Formula	Space group	System	Theory	Remark	Result
rhodium (Rh)	Fm-3m	substrate-free layer, 0.66 nm thick, parallel to the (111) plane, 3-atomic-layer slab, ordered Cl adsorption on the top side at a coverage of 8 × 10¹⁴ atoms/cm², conduction along [10-1] at 300 K	RPBE on rescaled r2SCAN geometries	not checked against measurements; the adsorbed atoms are so close that they probably repel and overlap	ballistic conductance per width 13.3 G₀/nm; ballistic conductance per cross-sectional area 1.55 ×10¹⁵ S/m²; ratio to the bulk's ballistic conductance per area 0.685; ratio to the bulk's conductivity (at the same constant relaxation time) 0.440; ratio to the clean film's ballistic conductance (along the same crystal direction) 0.762
reaction TiI4(gas) + 4/3 Si3H8(gas) ⟶ TiSi2(solid) + 2 SiI2(gas) + 16/3 H2(gas)	-	-	r2SCAN+rVV10//rev-vdW-DF2	this method missed its lab check, putting depositions too far uphill	electronic reaction energy 2.85 eV; reaction free energy with each gas at 1 bar (200 °C) -0.10 eV; reaction free energy with each gas at 1 bar (300 °C) -0.65 eV; reaction free energy with each gas at 1 bar (400 °C) -1.20 eV
InGaZnO4 (amorphous, initially bare) after HCl adsorption to a surface coverage of 1.7 per square nanometer	-	1.16 nm² supercell	RPBE//r2SCAN+rVV10	a rebuilt layer, which a real surface needn't reach; one patch of a glass that a learned potential made	shift of the vacuum level from the unmodified surface (against the potential deep in the slab) 0.24 eV
amorphous HfF4	-	ligand transfer F* + Hacac → acac* + HF, which hands acac to a top Hf atom (originally bonded to 6 F), 1.39 nm² cell	RPBE//r2SCAN+rVV10	r2SCAN+rVV10 missed its lab check on barriers; a higher saddle may lie on the way; one site of one small amorphous model	activation barrier (from the adsorbed state) 0.96 eV; transition-state energy (relative to the separated reactants) 0.49 eV; reverse barrier (from the adsorbed products) 0.11 eV; overall barrier (largest rise from any state to a later one, desorption included) 0.96 eV
electron-impact fragmentation of W(C2H4)(CO)5 gas into the anion W(C2H4)(CO)4⁻ and the cation CO⁺	-	-	B2GP-PLYP-D3(BJ)//ωB97X-D3(BJ)	not checked against measurements	thermochemical threshold energy at 0 K 14.00 eV
O interstitial in amorphous In-Ga-Zn-O (In:Ga:Zn = 1:3:6)	-	at a site where it rests at charge 0 as a peroxide ion, with O bonded to Zn at 2.04 Å, In at 2.27 Å, Zn at 2.34 Å, and O bonded to Zn at 1.99 Å, Zn at 2.12 Å, Fermi level at the conduction band minimum, against ½O2	DFT (r2SCAN)	a learned potential made the glass; not checked against measurements, and a related check on crystals missed; a single hole may be bound too weakly; one site in one model	formation energy (charge -1) -0.11 eV
Ru at the Σ11 [1-10] symmetric tilt grain boundary with (113) boundary plane in fcc Ir	-	Ir-site substitution, solute areal density 8.16 nm⁻²	PBEsol with spin–orbit coupling + Landauer transport	the same calculation in r2SCAN missed its lab check on pure metals' clean boundaries; the solute hardly binds there; the solute's site lies off the boundary plane; may not be converged	specific resistance added to the clean boundary's 0.055 fΩ m²; specific resistance 0.383 fΩ m²; mean electron reflection probability 42.6 %; Landauer conductance per area 1.113 ×10¹⁵ S/m²
gaseous [Mg(SiMe3)2]2	-	-	PBE0-D3(BJ)	-	shortest Mg-Si distance (centre to ligand) 2.590 Å; longest Mg-Si distance (centre to ligand) 2.809 Å; intrinsic atomic orbital charge on the central Mg 1.14 e; Bader charge on the central Mg 1.43 e; distance between the two central atoms 2.784 Å
isolated system of one neutral sulfur atom and one neutral rhodium atom	-	lowest state found, positive when the dipole vector (− to +) points toward Rh	scalar-relativistic r2SCAN	-	dipole moment (1.2 Å apart) 0.82 D; dipole moment (1.3 Å apart) 1.12 D; dipole moment (1.4 Å apart) 1.28 D; dipole moment (1.5 Å apart) 1.44 D; dipole moment (1.6 Å apart) 1.65 D; dipole moment (1.8 Å apart) 2.25 D
amorphous indium gallium zinc oxide with an atomic ratio of In:Ga:Zn = 5:1:3	-	Zn atom (bonded to 4 O; 2.75 Å from the defect) at an O vacancy holding one H (charge -1; as H on metal; the missing O was bonded to 1 Ga and 2 Zn; nearest metals Zn at 2.0 Å, Zn at 2.0 Å, Ga at 2.1 Å, In at 2.6 Å and Ga at 3.3 Å)	DFT (r2SCAN)	such values missed their lab check; a learned potential made the glass; metals trap two of the electrons, and in HSE06 such forms are almost never as stable as charge +1	quadrupole coupling C_Q of ⁶⁷Zn 38.5 MHz; field-gradient asymmetry η 0.46
SiF3-GeH3 + CH3C(O)OOH reaction in water (Si-Ge bond oxidation, cluster model of SiGe)	-	1 M etchant, +3 explicit H2O, multi-step oxidation	LC-ωPBE-D3(BJ)/SMD//B3LYP-D4	this method missed its lab check; the change with temperature is unreliable; ωB97M-V's barriers for Ge and SiGe are far above those from measured etch rates	log10 of the Eyring rate per bond in s⁻¹ (80 °C, 1 mol/L of etchant) 1.6
dissociative ionization of gaseous GeCl3(NC4H8) by electron impact to give GeCl3, rearranged NC4H8⁺ and 2 outgoing electrons	-	ligand: pyrrolidino	r2SCAN-D4//ωB97X-D3(BJ)	not checked against measurements	thermochemical threshold energy at 0 K 8.11 eV
low-cristobalite SiO2(101) carrying 4.9 single silanol (≡Si–OH) sites per nm²	-	etch step (*O)3TiF + HF(g) → (*O)2TiF2···*OH (HF adding across the Ti-O back bond; Ti in place of the reacting Si atom), cell area 1.63 nm²	HSE06-D3(BJ)//r2SCAN+rVV10 with a CCSD(T) cluster correction	not checked against measurements	adsorption energy before reaction (negative if bound) -0.38 eV; reaction energy (from the separated reactants to the product) -0.42 eV
polar o-HfO2 with 3.12% of the cations replaced by Sr and 1.56% of the O sites left vacant as compensation	-	(001) film, -3% biaxial strain, Hf31SrO63 SQS cell, single domain, axis 1 = long axis, axis 3 ∥ P (fluorite reference)	DFT-PBEsol	not checked against measurements	elastic constant C11 455 GPa; elastic constant C22 372 GPa; elastic constant C33 412 GPa; elastic constant C23 151 GPa; elastic constant C13 149 GPa; elastic constant C12 208 GPa
interstitial H atom near the interface of an Al2O3 layer on Si(001)	-	1.5 Å into the amorphous Al2O3 from interface 2, the lower (001) face of Si against Al2O3, bonded to 1 O at charge +1, bonded to 1 Si at charge -1, Fermi level at the VBM of Si, against H2 molecules	hybrid DFT (HSE06)	one site in one model; its depth differs with its charge; not checked against measurements	formation energy (charge -1) 1.24 eV
wurtzite ZnO	P63mc	Mo on Zn's site	DD-RSH-CAM	less sure for a partly filled d or f shell; the host's gap may be too wide	transition level above valence band (+4/+3) 1.12 eV; transition level below conduction band (+4/+3) 2.82 eV; transition level above valence band (+3/+2) 1.93 eV; transition level below conduction band (+3/+2) 2.01 eV
N on O's site in amorphous Ga-Zn oxide (Ga:Zn = 1:1)	-	at an O site originally bonded to Ga at 1.79 Å, Zn at 1.90 Å, Zn at 1.95 Å	DFT (r2SCAN)	a learned potential made the glass; not checked against measurements, and a related check on crystals missed; the RPA puts such levels lower in energy; one site in one model; includes a lasting rearrangement of the glass	transition level below conduction band (+1/-1) 0.86 eV
gas-phase formation of SiCl(OCH3)3 and SiH2ClOCH3 from Si(OCH3)4 and SiH2Cl2 via ligand exchange	-	-	ωB97X-D3(BJ)	-	Si-Cl distance (new bond in the first product) 2.06 Å; Si-Cl Mayer bond order (new bond in the first product) 1.11; Hirshfeld charge on the Si in the first product 0.51 e; Si-O distance (new bond in the second product) 1.63 Å; Si-O Mayer bond order (new bond in the second product) 1.20; Hirshfeld charge on the Si in the second product 0.41 e
isolated system of one neutral scandium atom and one neutral titanium atom	-	energies in the center-of-mass system, collision at zero impact parameter, lowest state found	scalar-relativistic ωB97M-V	not checked against measurements	distance of closest approach (at 1 eV) 1.787 Å; distance of closest approach (at 3 eV) 1.623 Å; distance of closest approach (at 10 eV) 1.417 Å; distance of closest approach (at 30 eV) 1.196 Å; distance of closest approach (at 100 eV) 0.927 Å; distance of closest approach (at 300 eV) 0.704 Å
second transition state in the aqueous cleavage of the Si-Cl bond of Si(OH)3-Cl by acid hydrolysis with H3O⁺	-	3 further explicit waters, etchant at 1 mol/L, associative path; at this point: Si-Cl breaks and H transfer	B3LYP-D4/C-PCM	-	Si-Cl distance (bond to the leaving group) 2.533 Å; magnitude of the imaginary frequency 387 cm-1
amorphous In-Ga-Zn oxide (In:Ga:Zn = 1:1:4)	-	O atom (bonded to 2 In and 2 Zn at 1.98 to 2.31 Å), defect-free, quenched sample 3	LAK on r2SCAN geometries	such values missed their lab check; a learned potential made the glass	quadrupole coupling C_Q of ¹⁷O 2.10 MHz
thallium monosulfide (TlS)	R-3m	r2SCAN-relaxed structure	r2SCAN with spin–orbit coupling + Boltzmann transport with a constant mean free path	the same calculation in r2SCAN missed its lab check; without dispersion, so weakly bound layers or chains may lie too far apart; its Fermi surface is small, so slight doping could change this greatly; it has a gap, or nearly one, in some functional, so may be no metal; so anisotropic that a polycrystal's value can lie far from the mean	ordinary weak-field Hall coefficient at 295 K (negative if electron-like) (field along a) -94.4 ×10⁻¹⁰ m³/C; ordinary weak-field Hall coefficient at 295 K (negative if electron-like) (field along c) -338 ×10⁻¹⁰ m³/C; ordinary weak-field Hall coefficient at 295 K (negative if electron-like) (averaged over directions) -175 ×10⁻¹⁰ m³/C
gas-phase dissociative electron attachment e⁻ + SiMe3(NH2) → SiMe3 + NH2⁻	-	-	PBE0-D3(BJ)//ωB97X-D3(BJ)	not checked against measurements	thermochemical threshold energy at 0 K 3.90 eV
single-atom Si adsorbate on the mixed Al+Sc termination of Al3Sc(111)	-	-	optB88-vdW//rev-vdW-DF2	the same calculation in rev-vdW-DF2 missed its lab check	formation energy (against SiH4(g) and H2(g)) -0.32 eV
RuO4 adsorbed on the amorphous Al2O3 surface carrying 7.2 OH per square nanometre	-	non-dissociative adsorption, θ = 0.90 nm⁻²	r2SCAN+rVV10	one small patch, and a learned potential made the glass; the surface is metastable, as it has a lower form	net Bader charge on the adsorbate -0.12 e; vacuum level shift on adsorption 0.01 eV
interstitial H atom near the interface of a HfO2 layer on Si(001)	-	0.3 Å into the Si from interface 1, the upper (001) face of Si against HfO2, bonded to 1 O at charge +1, bonded to 2 Hf at charge -1, Fermi level at the VBM of Si, against H2 molecules	DFT (r2SCAN)	one site in one model; its depth differs with its charge; not checked against measurements	formation energy (charge +1) -0.81 eV; formation energy (charge -1) 1.38 eV
the reaction Co(CO)(NO)* → Co(NO)* + CO* on Al/Co-terminated CoAl(110)	-	-	optB88-vdW//rev-vdW-DF2	this method puts whole depositions too far uphill	reaction energy (each species adsorbed separately) -0.08 eV
O-terminated TiN(111) with 1 ML O on the sites of the next N layer and H on 1/3 of the O atoms	-	reaction O-H* + Si(nPr)(OMe)3 → O-Si(nPr)(OMe)2* + MeOH (Si(nPr)(OMe)3 = trimethoxy(propyl)silane), surface cell area 0.93 nm²	r2SCAN+rVV10	-	length of the new Si-O bond in the product 1.66 Å
Ni2ZnGe	Fm-3m	-	r2SCAN with spin–orbit coupling	not checked against measurements	ballistic conductance per area (across the (001) plane) 1.05 ×10¹⁵ S/m²; ballistic conductance per area (across the (110) plane) 1.04 ×10¹⁵ S/m²; ballistic conductance per area (across the (111) plane) 1.05 ×10¹⁵ S/m²; ballistic conductance per area (mean over all planes) 1.04 ×10¹⁵ S/m²
nickel cluster containing 5 atoms, supported on cobalt(0001)	-	lowest total energy among the structures sampled, no cluster-surface reaction	r2SCAN+rVV10	this method missed its lab check	binding energy per atom against isolated adatoms (positive if bound) 0.53 eV; energy to detach one atom as an isolated adatom 0.85 eV; energy per atom relative to the bulk metal 0.53 eV; binding energy per atom against free atoms (positive if bound) 4.31 eV; energy to split into adsorbed clusters of 3 and 2 atoms 1.04 eV
bare W(110)	-	reaction C2H5S* → C2H5* + S* at a full inhibitor layer of diethyl sulfide (bound by Et2S → C2H5S* + C2H5*; 2.7 per nm²), 1.48 nm² cell	optB88-vdW//r2SCAN+rVV10	r2SCAN+rVV10 missed its lab check on layers' densities and losses; the products may lie far above their lowest places	reaction energy (to the adsorbed products) -0.82 eV
t-Hf0.75Zr0.25O2:La (P42/nmc) with 6.25% La on the cation sublattice and 1.56% charge-compensating V_O on the O sublattice	-	cell and ions relaxed to zero stress, single Hf23Zr7La2O63 SQS cell	DFT-PBEsol	not checked against measurements; the tetragonal cell is distorted, and is tetragonal only on average; the cell is held, and may deform if free	mean optical permittivity 5.22